First-principles data

B2 ScPt [No. 221], structure optimized with r2SCAN by DFT (PBEsol) (remark: the lattice has imaginary phonons at 295 K in one or more functionals) -> ballistic conductance per unit area across the (001) plane 0.892 ×10¹⁵ S/m², ballistic conductance per unit area across the (110) plane 1.03 ×10¹⁵ S/m², ballistic conductance per unit area across the (111) plane 1.11 ×10¹⁵ S/m²
CH2CH2I on the (111) surface of iridium by optB88-vdW//rev-vdW-DF2 (remark: the same calculation in rev-vdW-DF2 missed its lab check) -> reaction energy to form it from the gases CH4, HI and H2 0.40 eV
gas-phase dissociative ionization e⁻ + GeMe3(NC4H8) → GeMe2(NC4H8)⁺ + CH3 + 2 e⁻, ligand: pyrrolidino by r²SCAN-D4//ωB97X-D3(BJ) (remark: not checked against measurements) -> thermochemical threshold E_th(0 K) 8.63 eV
Ga2O3 with an amorphous structure, O atom (bonded to 3 Ga; 3.72 Å from the defect) at interstitial H (charge +1; as a hydroxyl; nearest metals Ga at 2.5 Å, Ga at 2.7 Å, Ga at 2.8 Å, Ga at 2.8 Å and Ga at 2.8 Å) by DFT (r2SCAN) (remark: such values missed their lab check; a learned potential made the glass) -> C_Q(¹⁷O) 3.45 MHz, quadrupole asymmetry parameter η 0.41
cubic Ga1 Sb1 [No. 216], Zn on Ga's site at the coherent twin boundary on (111), rotational twin, charge state -1 by PBEsol on r²SCAN geometries (remark: not checked against measurements) -> dopant segregation energy at the site closest to the fault plane, taken from the side of the polar fault with the lower dopant energy, negative values meaning segregation is favored 0.021 eV, dopant segregation energy at the most favorable site near the fault, taken from the side of the polar fault with the lower dopant energy, negative values meaning segregation is favored 0.008 eV
cubic W [No. 229], free-standing 4.04 nm thick (110) film, thickness 18 ML, temperature 300 K, current direction [001] by DFT (r2SCAN) (remark: not checked against measurements) -> ballistic-limit G/W 47.8 G₀/nm, Sharvin conductance per unit area 0.918 ×10¹⁵ S/m², per-area ballistic conductance ratio (G/A)/(G/A)_bulk 1.05, ratio of electrical conductivity to that of the bulk for a common constant relaxation time 0.959
amorphous 5:1:3 indium-gallium-zinc oxide, In atom (bonded to 6 O; 3.35 Å from the defect) at an O vacancy (charge +2; the missing O was bonded to 1 In, 1 Ga and 2 Zn; nearest metals Zn at 2.0 Å, Zn at 2.3 Å, In at 2.6 Å, Ga at 2.9 Å and Ga at 3.2 Å) by DFT (r2SCAN) (remark: such values missed their lab check, which had only other elements; a learned potential made the glass; includes a lasting rearrangement of the glass) -> ¹¹⁵In quadrupolar coupling constant C_Q -209 MHz, quadrupole asymmetry parameter η 0.70
freestanding (112)-oriented tetragonal ZrO2 (P42/nmc) thin film with a thickness of 8 cation layers, orientation referred to a 3.6 Å × 3.6 Å × 5.2 Å cell, in-plane strain ε_xx = ε_yy = +3%, uncovered faces by HSE06 on r²SCAN+rVV10 geometries (remark: not checked against measurements; it may have no barrier to the lower form; only metastable; the k-mesh can miss a band edge) -> depth of the bulk conduction band minimum below the mean vacuum level of the two faces 1.25 eV